Calculated properties

[r2SCAN+rVV10] freestanding (011)-oriented HfO2 thin film 8 cation layers thick, cut from the ferroelectric orthorhombic Pca2_1 phase, polar axis c, with 1 × (F⁻ added on the positive face and H⁺ added on the negative face) per 37 Å² cell (remark: not checked against measurements): surface energy (mean of both faces, relative to the crystal and free HF at 0 K) = 1.35 J/m2, energy relative to the bulk monoclinic (P21/c) phase and free HF at 0 K = 435.9 meV per cation, energy of the crystal that it was cut from relative to the bulk monoclinic (P21/c) phase = 44.8 meV per cation
[one-shot HSE06 on r2SCAN+rVV10 orbitals and geometries] a free-standing (011) film of 8 cation layers cut from monoclinic (P21/c) ZrO2, bare (remark: not checked against measurements): surface energy (mean of both faces) = 1.49 J/m2, energy relative to the bulk monoclinic (P21/c) phase = 439.8 meV per cation
[PBEsol on r2SCAN+rVV10 geometries] a free-standing (010) film of 6 cation layers cut from antipolar orthorhombic (Pbca) Hf0.5Zr0.5O2, indexed on a 10.0 × 5.2 × 5.1 Å cell, Hf and Zr in alternate planes, bare (remark: not checked against measurements): surface energy (mean of both faces) = 1.70 J/m2, energy relative to the bulk monoclinic (P21/c) phase = 489.0 meV per cation, energy of the crystal that it was cut from relative to the bulk monoclinic (P21/c) phase = 40.9 meV per cation, magnitude of the difference between its faces' vacuum levels = 0.81 eV